[LDA] AgSbS2 [R-3m, rhombohedral]: relative energy vs. the C2/c polymorph = 8.76 meV per atom
[HSE06+D3(BJ)] AsS [Fm-3m, cubic] (remark: doubtful: it includes the strain energy of another functional's geometry): relative energy vs. the C2/c polymorph = 419.7 meV per atom
[WC] Sb2O5 [Cmmm, orthorhombic] (remark: doubtful: it includes the strain energy of another functional's geometry): relative energy vs. the C2/c polymorph = 94.09 meV per atom